First-principles data

compound; space group; case; method; remark; result; measured
PtZn₃; C2/m, #12; neutral Zn monovacancy (site 1 of 3), supercell size: 32 atoms, chemical potential limit: Pt-rich; HSE06; doubtful: it includes the strain energy of another functional's geometry; E_form 0.09 eV; -
dicobalt germanide; Pnma, #62; -; HSE06; -; "DOS within ~0.4 eV of E_F 0.211 states/eV per atom; degree of spin polarisation around E_F 6.19 %; max. atomic spin moment m_s 1.674 Bohr magnetons"; -
Sc5CoGa4; P4/mmm; (110) surface, 6.8 Å film; r2SCAN; -; calculated band-gap energy 0.00 eV; -
Ga₂MgNi₂Y; P-3m1, #164; -; r2SCAN; -; "a-axis lattice constant 4.165 Å; length of lattice vector c 6.608 Å; ρ 6.189 g/cm3; mean nearest-neighbor separation 2.569 Å; separation of the closest pair of atoms 2.411 Å"; -
AuCu4; Immm; (010) surface, 5.3 Å film; LDA; -; calculated band-gap energy 0.00 eV; -
Sb₅ScSe₃Te₆; P1, #1; neutral Sc-on-Sb antisite (site 2 of 5), relative to the pure elements, supercell of 30 atoms; HSE06+D3(BJ); doubtful: it includes the strain energy of another functional's geometry; E_form -3.54 eV; -
Ge6SSe3Te2; P3m1; neutral S-on-Se antisite (site 2 of 3), 36-atom cell; SCAN0; -; "calculated width of the largest electronic gap close to E_F 1.413 eV; calculated E_LUMO − E_HOMO 1.413 eV"; -
Fe7Co5Ni2; P4/mmm; Al substituting for Co (site 2 of 3), 20% Al; OFR2; -; "DOS within ~0.4 eV of E_F 0.908 states/eV per atom; degree of spin polarisation around E_F -65.05 %; net spin magnetic moment per cell 27.08 Bohr magnetons; max. atomic spin moment m_s 2.920 Bohr magnetons"; -
S₂Se₃TeZn₆; Cm, #8; neutral S-on-Se antisite (site 2 of 3), 36 atoms per supercell; r2SCAN; -; "average outward breathing displacement of the defect's nearest neighbours -0.088 Å; maximum change in position of a host atom 0.098 Å"; -
ordered In₀.₅Ga₀.₅Al₂NP₂; Cm, #8; -; MACE-MPA-0 (machine-learned potential); -; bulk modulus B_0 100 GPa; -
BaLa2O4; Fd-3m; Y substituting for La, 1 in 8; vdW-DF3-opt1; doubtful: it includes the strain energy of another functional's geometry; substitution energy -0.50 eV; -
AlCuPt; -; (110) slab, approximately 8 Å thick, with Co on the outermost Cu sites; PBEsol; -; work function φ 4.73 eV; -
ordered Ba₀.₇₅Ca₀.₂₅ZnSn; C2/m, #12; -; SevenNet-l3i5 (machine-learned potential); doubtful: the cell and its end members may not have kept one structure; enthalpy of mixing ΔH_mix from the P63mc end members CaZnSn and BaZnSn 15.58 meV/atom; -
AlPt₃; I4/mcm, #140; Pd atom occupying an Al lattice site, 25% Pd-doped; PBEsol+DMFT; -; "long-time d-shell moment in the paramagnet (maximum over sites) 0.079 Bohr magnetons; instantaneous d-shell moment (maximum over sites) 0.818 Bohr magnetons"; -
CdI2-type vanadium(II) bromide; P-3m1, #164; two-dimensional (2D) nanosheet, thickness of 2 layers; HISS; not the ground state; net magnetic moment μ 1.00 μ_B/atom; -
copper cadmium germanium selenide(110) surface; Pmn2₁, #31; 10.4 Å slab; HISS; -; calculated band-gap energy 2.13 eV; bulk Cu2CdGeSe4 (wurtz-stannite, Pmn21): band gap 1.2 eV (300 K, direct)